| Compound | Space group | Case | Functional | Remark | Result |
|---|---|---|---|---|---|
| GeSi<sub>5</sub> | P-6m2 | As-for-Si substitution (site 2 of 5), 1 out of 40 | r²SCAN+rVV10 | - | computed gap between filled and empty levels 0.000 eV |
| In<sub>8</sub>P<sub>5</sub>As<sub>2</sub>Sb | Amm2 | - | HSE | - | computed widest gap near the Fermi level 0.702 eV; computed gap between filled and empty levels 0.702 eV |
| hafnium zirconium oxide HfZrO | P3m1 | (11-20) surface plane, 8.1 Å thin film | r²SCAN | - | density of states within about 0.2 eV of the Fermi level 0.537 states/eV per atom |
| SnI<sub>2</sub>O<sub>6</sub>F<sub>2</sub> | - | Cl-for-O substitution (site 1 of 3) in a sheet, 1 out of 18 | HLE16 | - | net spin moment of the cell 1 μB; largest spin moment on one atom 0.436 μB |
| La-Sc-Al compound LaSc<sub>2</sub>Al<sub>3</sub> | P4/mmm | - | r²SCAN | - | lattice constant a 3.502 Å; lattice constant c 10.69 Å; density 3.923 g/cm³; mean distance to the nearest neighbour 2.991 Å; shortest distance between two atoms 2.923 Å |
| Mo-Cr compound Mo<sub>3</sub>Cr | P4/mmm | (110) surface plane, 8.7 Å thin film | HISS | - | computed band gap 0.0 eV |
| calcium magnesium molybdenum oxide Ca<sub>3</sub>MgMo<sub>4</sub>O<sub>16</sub> | C2 | - | MS2 | doubtful | hole mass (harmonic mean over directions) 3.739 m_e |
| yttrium indium selenide YInSe<sub>3</sub> | R-3 | neutral In vacancy defect, supercell size: 30 atoms, reference: pure elements | HSE | doubtful: it includes the strain energy of another functional's geometry | defect formation energy 5.4 eV |
| Sn₂Zn₂KRb₃ | Pm | - | r²SCAN | - | volume 38 Å³ per atom |
| Pd9AuSn2 | P4/mmm | - | HSE12s | - | density of states within about 0.4 eV of the Fermi level 0.479 states/eV per atom |
| Ta-Pd compound TaPd<sub>2</sub> | I4/mmm | (001) surface plane, 4.2 Å thin film | LDA | - | density of states within about 0.2 eV of the Fermi level 1.418 states/eV per atom |
| indium aluminum phosphide In<sub>2</sub>Al<sub>3</sub>P<sub>5</sub> | Cm | neutral antisite In on the P sublattice (site 5 of 5), 30-atom supercell | HSE | - | computed gap between filled and empty levels 0.395 eV; net spin moment of the cell 2 μB; largest spin moment on one atom 0.364 μB |